According to r2SCAN+rVV10, Tl₂Cd₁₃Te₁₆ (#115) has a density of 5.99 g cm⁻³, a signed distance to the hull of all other phases (positive above) of 23 meV/atom and an E_coh of 2.45 eV/atom. According to r²SCAN, Tl₂Co₂O₇ (#227) has a mean atomic volume of 11 Å3/atom. According to r²SCAN, KNbTeO₆ (#76) has a ΔEf of -2.1 eV/atom. According to r²SCAN, the (001) surface of FeZn (P4/nmm) has a WF of 4.1 eV. At the HSE level, K2BaSiTe4 (P-421c) shows a theoretical minimum direct energy gap of 1.97 eV and a theoretical SOC-corrected band gap of 1.86 eV. According to r2SCAN+rVV10, In₃AlAs₄(331) (#215) (remark: may be polar) has a surface energy of 0.9 J/m2. According to r2SCAN+rVV10, SnNbS₂(011̄2) (#166) has a WF of 4.8 eV. According to r²SCAN, CoAl₆Ge₂ (#189) has a bulk modulus B of 95 GPa. According to r²SCAN, Fe3Sb (P63/mmc) has a mean atomic volume of 14 Å3/atom. At the HSEsol level, MgCdTe₂ (#122) shows a theoretical band gap of 2.4 eV. At the r²SCAN level, MgSeO₃·3H₂O (#198) shows a weighted surface energy of the Wulff shape of 0.25 J/m2, a Wulff area fraction of the main facet family of 100 %, a particle flatness (Wulff model) of 1, a crystal elongation from the Wulff construction of 1, an equilibrium morphology sphericity of 0.90 and an energy of formation for a particle 5 nanometres in size of -1.286 eV/atom. At the r2SCAN+rVV10 level, VAs (P63/mmc) shows a mean atomic volume of 17 Å3/atom.